First-principles data

* CaCu2Zn2 in I4/mmm: HSEsol density of states N(E) averaged over approximately E_F ± 0.2 eV 0.385 states/eV per atom
* ScGeO in P4/nmm, (100) surface, 3.7 Å film: HSE06 (remark: doubtful: it includes the strain energy of another functional's geometry) specific surface energy 0.89 J/m^2
* Sc3PtZn3Si2 in P-62m: LDA density of states N(E) averaged over approximately E_F ± 0.2 eV 0.418 states/eV per atom
* Zr2Fe3Ni in R-3m, no. 166, neutral antisite iron on the zirconium sublattice (Fe_Zr), supercell of 24 atoms: r²SCAN (remark: not the ground state) density of states N(E) averaged over approximately E_F ± 0.4 eV 0.912 states/eV per atom, spin polarization near the Fermi level -42.94 %, total spin moment m_s of the cell 24.04 μB, max. atomic spin moment m_s 2.842 μB
* (001)-oriented SrZnF4 surface in I4_1/a, no. 88, 8.7 Å thick: LDA ionisation energy 8.33 eV
* (001)-oriented ordered Ta0.2Nb0.8 surface in I4/m, no. 87, 8.2 Å thick: HSE06 density of states N(E) averaged over approximately E_F ± 0.2 eV 0.659 states/eV per atom
* In2Al3P2As3 in C2: PET-OMAD-S (machine-learned potential) (remark: without LO-TO splitting) highest phonon wavenumber at q = 0 (without LO–TO splitting) 414 cm^-1
* ZrTiN in C2/m, (001) surface, 9.9 Å film: PBEsol work function 3.67 eV
* (11-20)-oriented InBiO2 surface in R-3m, no. 166, 8.4 Å thick: r²SCAN density of states N(E) averaged over approximately E_F ± 0.2 eV 0.259 states/eV per atom
* (100)-oriented Cu2CdSiS4 surface in I-42m, no. 121, 10.8 Å thick: LDA specific surface energy 1.06 J/m^2
* (10-10)-oriented Sc3AgAl3Ge2 surface in P-62m, no. 189, 17.5 Å thick: vdW-DF3-opt2 density of states N(E) averaged over approximately E_F ± 0.2 eV 0.525 states/eV per atom
* Sr3In4Ga2 in C2/m, no. 12: MACE-MPA-0 (machine-learned potential) formation enthalpy -0.43 eV atom⁻¹
* Heusler FeCo2Ga, manganese incorporated on the iron sublattice (Mn_Fe), 1/8 substitution: PBEsol (remark: doubtful) total spin moment m_s of the cell 39.2 μB
* Co6Ga5Al in Cmmm, (010) surface, 12.0 Å film: r²SCAN mean nearest-neighbour distance 2.419 Å, height difference between the highest and lowest nuclei in the film 10.43 Å, shortest interatomic distance 2.372 Å
* (110)-oriented TaCu2Al surface in P4/mmm, no. 123, 10.1 Å thick: optB88-vdW (remark: doubtful: it includes the strain energy of another functional's geometry) specific surface energy 2.01 J/m^2
* LaZrGe in I4/mmm, no. 139, neutral germanium monovacancy (V_Ge), relative to the pure elements, supercell of 30 atoms: PBEsol energy of formation 3.28 eV